Computed values

At the r2SCAN level, Cu$_{3}$ZnInSnO$_{6}$ (space group P6$_{3}$22, No. 182) (remark: no self-trapped carrier was found) shows an electron self-trapping energy of 0.00 eV. According to r2SCAN, SmRh$_{2}$Ge$_{2}$ (space group I4/mmm, No. 139) (elements: metals) has a formation energy E$_{f}$ of the most favorable swap defect between two different elements of 2.61 eV. According to r2SCAN, Ba$_{2}$Zr$_{10}$Sb$_{2}$N$_{5}$ (space group I$\bar{4}$m2, No. 119) has a theoretical band gap of 0.0 eV. According to HSE06, Zn$_{2}$SnS$_{4}$ (space group I$\bar{4}$, No. 82) has a magnetization M of 0.0 μ_B/atom. At the r2SCAN+rVV10 level, the (110) surface plane of Rb$_{2}$GeCl$_{4}$ (space group Pnma, No. 62) shows a surface energy per unit area of 0.3 J/m². According to r2SCAN, the (112) surface plane of ThOs$_{2}$P$_{2}$ (space group P4/nmm, No. 129) has a surface energy per unit area of 1.6 J/m². According to r2SCAN+rVV10, CsNaSiAs$_{2}$ (space group C2/m, No. 12) has a theoretical minimum vertical gap between the valence and conduction bands of 1.57 eV. According to r2SCAN, the (10$\bar{1}$1) surface plane of NdBN$_{3}$H$_{3}$ (space group P6$_{3}$/m, No. 176) (same orientation, cut at a different position) (remark: may be polar) has a surface energy per unit area of 1.2 J/m².